1. amorphous In-Zn oxide (In:Zn = 1:5), Zn atom (bonded to 4 O; 2.59 Å from the defect) at two interstitial H from a split H2 (charge 0; as one H on metal and a hydroxyl; the metals nearest to either H are Zn at 1.7 Å, Zn at 1.7 Å, Zn at 2.3 Å, Zn at 2.4 Å and Zn at 2.6 Å): LAK on r2SCAN geometries (remark: such values missed their lab check; a learned potential made the glass) nuclear quadrupole coupling constant C_Q of ⁶⁷Zn 23.9 MHz
2. a-Ga-Zn-O (cation ratio Ga:Zn = 1:2), Zn atom (bonded to 4 O at 1.90 to 2.02 Å), quenched structure 5, no defects: HSE06 on r2SCAN geometries (remark: such values missed their lab check; a learned potential made the glass) nuclear quadrupole coupling constant C_Q of ⁶⁷Zn -18.1 MHz
3. amorphous oxide with a metal composition of In:Ga:Zn = 1:3:6, Zn atom (bonded to 5 O; 3.38 Å from the defect) at an O vacancy (charge +2; the missing O was bonded to 2 Ga and 1 Zn; nearest metals Ga at 2.0 Å, Zn at 2.5 Å, Zn at 3.1 Å, Ga at 3.2 Å and Zn at 3.4 Å): HSE06 on r2SCAN geometries (remark: such values missed their lab check; a learned potential made the glass; includes a lasting rearrangement of the glass) nuclear quadrupole coupling constant C_Q of ⁶⁷Zn -17.4 MHz
4. amorphous oxide with a metal composition of In:Ga:Zn = 1:4:1, Zn atom (bonded to 4 O; 3.70 Å from the defect) at an O vacancy holding two H (charge 0; as two H on metals; the missing O was bonded to 1 In, 1 Ga and 1 Zn; nearest metals Zn at 2.1 Å, Ga at 2.2 Å, In at 2.6 Å, Ga at 2.8 Å and Zn at 3.1 Å): r²SCAN (remark: such values missed their lab check; a learned potential made the glass) nuclear quadrupole coupling constant C_Q of ⁶⁷Zn 24.6 MHz, quadrupolar asymmetry 0.78
5. a-In-Zn-O (cation ratio In:Zn = 1:2), Zn atom (with a share of the trapped electrons; neighbours O at 1.92 and 1.94 Å; nearest metal In at 2.69 Å; 1.75 Å from the defect) at an O vacancy (charge 0; the missing O was bonded to 1 In and 3 Zn; nearest metals Zn at 1.7 Å, In at 2.4 Å, Zn at 2.4 Å, Zn at 2.7 Å and Zn at 3.0 Å): HSE06 on r2SCAN geometries (remark: such values missed their lab check; a learned potential made the glass) nuclear quadrupole coupling constant C_Q of ⁶⁷Zn 44.8 MHz, quadrupolar asymmetry 0.13
6. a-In-Zn-O (cation ratio In:Zn = 1:3), Zn atom (bonded to 4 O; 3.12 Å from the defect) at an O vacancy holding one H (charge -1; as H on metal; the missing O was bonded to 1 In and 3 Zn; nearest metals Zn at 1.5 Å, Zn at 1.9 Å, In at 2.2 Å, Zn at 2.7 Å and Zn at 2.9 Å): LAK on r2SCAN geometries (remark: such values missed their lab check; a learned potential made the glass; it may ionize in a larger cell; metals trap two of the electrons, and in HSE06 such forms are almost never as stable as charge +1) nuclear quadrupole coupling constant C_Q of ⁶⁷Zn -15.6 MHz
7. amorphous oxide with a metal composition of In:Ga:Zn = 1:1:4, Zn atom (bonded to 3 O and 1 H; to 4 O without the defect; 1.57 Å from the defect) at an O vacancy holding one H (charge -1; as H on metal; the missing O was bonded to 1 In and 2 Zn; nearest metals Zn at 1.6 Å, Zn at 1.8 Å, In at 1.8 Å, Zn at 2.8 Å and In at 2.9 Å): r²SCAN (remark: such values missed their lab check; a learned potential made the glass; metals trap two of the electrons, and in HSE06 such forms are almost never as stable as charge +1) nuclear quadrupole coupling constant C_Q of ⁶⁷Zn 20.2 MHz, quadrupolar asymmetry 0.48
8. a-Ga-Zn-O (cation ratio Ga:Zn = 1:1), Zn atom (bonded to 4 O; 3.53 Å from the defect) at an O vacancy holding one H (charge -1; as H on metal; the missing O was bonded to 2 Ga and 1 Zn; nearest metals Zn at 1.7 Å, Ga at 1.9 Å, Zn at 2.5 Å, Zn at 3.0 Å and Ga at 3.1 Å): HSE06 on r2SCAN geometries (remark: such values missed their lab check; a learned potential made the glass; metals trap two of the electrons; includes a lasting rearrangement of the glass) nuclear quadrupole coupling constant C_Q of ⁶⁷Zn 17.9 MHz